PBEsol gives Al10As3Ga2P5Sb4 [Cm, #8] a formation energy referenced to the P3m1 phases of GaAl5As4Sb2 and GaAl5P4Sb2 of 4.557 meV atom⁻¹.